First-principles data

When C8H17N5O2 in P-1 is calculated with r2SCAN+rVV10 shifted to the HSE06 gap, the direct optical absorption onset E_onset at 1 μm⁻¹ is 5.30 eV, the calculated offset of the absorption onset above the band gap is 0.07 eV, the direct optical absorption onset E_onset at 10 μm⁻¹ is 5.31 eV, the linear absorption coefficient (direct transitions, 589 nm) is 0.00 per μm and the maximum theoretical PV efficiency for a 0.5-micrometer-thick absorber (direct absorption only) is 0.0 %.
When K2HgO2 in I4/mmm is calculated with r2SCAN shifted to the HSE06 gap, the direct optical absorption onset E_onset at 1 μm⁻¹ is 4.14 eV, the calculated offset of the absorption onset above the band gap is 0.72 eV, the direct optical absorption onset E_onset at 10 μm⁻¹ is 4.20 eV, the linear absorption coefficient (direct transitions, 589 nm) is 0.00 per μm and the maximum theoretical PV efficiency for a 0.5-micrometer-thick absorber (direct absorption only) is 0.0 %.
We ran r2SCAN+U shifted to the HSE06 gap on Rb2CrF5 in Pnma and found that its direct optical absorption onset E_onset at 1 μm⁻¹ is 6.27 eV, its calculated offset of the absorption onset above the band gap is 0.52 eV, its direct optical absorption onset E_onset at 10 μm⁻¹ is 6.90 eV, its linear absorption coefficient (direct transitions, 589 nm) is 0.00 per μm and its maximum theoretical PV efficiency for a 0.5-micrometer-thick absorber (direct absorption only) is 0.0 %.
We ran r2SCAN+rVV10 shifted to the HSE06 gap on C12H24Al2F12N24Zn3 in R-3 and found that its direct optical absorption onset E_onset at 1 μm⁻¹ is 5.63 eV, its calculated offset of the absorption onset above the band gap is 0.04 eV, its direct optical absorption onset E_onset at 10 μm⁻¹ is 5.73 eV, its linear absorption coefficient (direct transitions, 589 nm) is 0.00 per μm and its maximum theoretical PV efficiency for a 0.5-micrometer-thick absorber (direct absorption only) is 0.0 %.
We ran r2SCAN+rVV10 shifted to the HSE06 gap on C10H8N2O4S in P-1 and found that its direct optical absorption onset E_onset at 1 μm⁻¹ is 2.99 eV, its calculated offset of the absorption onset above the band gap is 0.13 eV, its direct optical absorption onset E_onset at 10 μm⁻¹ is 3.23 eV, its linear absorption coefficient (direct transitions, 589 nm) is 0.00 per μm and its maximum theoretical PV efficiency for a 0.5-micrometer-thick absorber (direct absorption only) is 4.5 %.
When Cs2 H1 I1 Se1 in P2_1/m is calculated with r2SCAN+rVV10 shifted to the HSE06 gap, the direct optical absorption onset E_onset at 1 μm⁻¹ is 4.62 eV, the calculated offset of the absorption onset above the band gap is 0.53 eV, the direct optical absorption onset E_onset at 10 μm⁻¹ is 5.20 eV, the linear absorption coefficient (direct transitions, 589 nm) is 0.00 per μm and the maximum theoretical PV efficiency for a 0.5-micrometer-thick absorber (direct absorption only) is 0.0 %.
We ran r2SCAN+rVV10 shifted to the HSE06 gap on C10H12IN3O6S in P21/m and found that its direct optical absorption onset E_onset at 1 μm⁻¹ is 3.08 eV, its calculated offset of the absorption onset above the band gap is 0.04 eV, its direct optical absorption onset E_onset at 10 μm⁻¹ is 3.15 eV, its linear absorption coefficient (direct transitions, 589 nm) is 0.00 per μm and its maximum theoretical PV efficiency for a 0.5-micrometer-thick absorber (direct absorption only) is 3.8 %.
When Cr(BF4)2 in C2/m is calculated with r2SCAN+U+rVV10 shifted to the HSE06 gap, the direct optical absorption onset E_onset at 1 μm⁻¹ is 6.85 eV, the calculated offset of the absorption onset above the band gap is 2.58 eV, the direct optical absorption onset E_onset at 10 μm⁻¹ is 8.25 eV, the linear absorption coefficient (direct transitions, 589 nm) is 0.00 per μm and the maximum theoretical PV efficiency for a 0.5-micrometer-thick absorber (direct absorption only) is 0.0 %.
When Co1 Mn1 O7 P2 in P1 is calculated with r2SCAN+U shifted to the HSE06 gap, the direct optical absorption onset E_onset at 1 μm⁻¹ is 5.19 eV, the calculated offset of the absorption onset above the band gap is 0.62 eV, the direct optical absorption onset E_onset at 10 μm⁻¹ is 7.23 eV, the linear absorption coefficient (direct transitions, 589 nm) is 0.00 per μm and the maximum theoretical PV efficiency for a 0.5-micrometer-thick absorber (direct absorption only) is 0.0 %.
When SiS2 in P21/c is calculated with r2SCAN+rVV10 shifted to the HSE06 gap, the direct optical absorption onset E_onset at 1 μm⁻¹ is 4.49 eV, the calculated offset of the absorption onset above the band gap is 0.21 eV, the direct optical absorption onset E_onset at 10 μm⁻¹ is 4.95 eV, the linear absorption coefficient (direct transitions, 589 nm) is 0.00 per μm and the maximum theoretical PV efficiency for a 0.5-micrometer-thick absorber (direct absorption only) is 0.0 %.
We ran r2SCAN shifted to the HSE06 gap on Ga1 H2 O6 P2 Rb1 in P6_3mc and found that its direct optical absorption onset E_onset at 1 μm⁻¹ is 7.60 eV, its calculated offset of the absorption onset above the band gap is 1.11 eV, its direct optical absorption onset E_onset at 10 μm⁻¹ is 8.04 eV, its linear absorption coefficient (direct transitions, 589 nm) is 0.00 per μm and its maximum theoretical PV efficiency for a 0.5-micrometer-thick absorber (direct absorption only) is 0.0 %.
We ran r2SCAN shifted to the HSE06 gap + spin-orbit coupling on F4 K2 O2 U1 in C2/m and found that its direct optical absorption onset E_onset at 1 μm⁻¹ is 5.88 eV, its calculated offset of the absorption onset above the band gap is 1.10 eV, its direct optical absorption onset E_onset at 10 μm⁻¹ is 6.41 eV, its linear absorption coefficient (direct transitions, 589 nm) is 0.00 per μm and its maximum theoretical PV efficiency for a 0.5-micrometer-thick absorber (direct absorption only) is 0.0 %.
We ran r2SCAN+rVV10 shifted to the HSE06 gap on C7H6AgNO2 in Pna2_1 and found that its direct optical absorption onset E_onset at 1 μm⁻¹ is 3.86 eV, its calculated offset of the absorption onset above the band gap is 0.18 eV, its direct optical absorption onset E_onset at 10 μm⁻¹ is 4.01 eV, its linear absorption coefficient (direct transitions, 589 nm) is 0.00 per μm and its maximum theoretical PV efficiency for a 0.5-micrometer-thick absorber (direct absorption only) is 0.3 %.
When Ag2 Bi1 F5 in Pnma is calculated with r2SCAN shifted to the HSE06 gap, the direct optical absorption onset E_onset at 1 μm⁻¹ is 4.96 eV, the calculated offset of the absorption onset above the band gap is 0.41 eV, the direct optical absorption onset E_onset at 10 μm⁻¹ is 5.30 eV, the linear absorption coefficient (direct transitions, 589 nm) is 0.00 per μm and the maximum theoretical PV efficiency for a 0.5-micrometer-thick absorber (direct absorption only) is 0.0 %.
We ran r2SCAN+rVV10 shifted to the HSE06 gap on C14H28N2O8 in P-1 and found that its direct optical absorption onset E_onset at 1 μm⁻¹ is 7.26 eV, its calculated offset of the absorption onset above the band gap is 0.72 eV, its direct optical absorption onset E_onset at 10 μm⁻¹ is 7.58 eV, its linear absorption coefficient (direct transitions, 589 nm) is 0.00 per μm and its maximum theoretical PV efficiency for a 0.5-micrometer-thick absorber (direct absorption only) is 0.0 %.
We ran r2SCAN+rVV10 shifted to the HSE06 gap on Br4 Cl2 Hf1 Rb2 in C2/m and found that its direct optical absorption onset E_onset at 1 μm⁻¹ is 4.60 eV, its calculated offset of the absorption onset above the band gap is 0.24 eV, its direct optical absorption onset E_onset at 10 μm⁻¹ is 4.74 eV, its linear absorption coefficient (direct transitions, 589 nm) is 0.00 per μm and its maximum theoretical PV efficiency for a 0.5-micrometer-thick absorber (direct absorption only) is 0.0 %.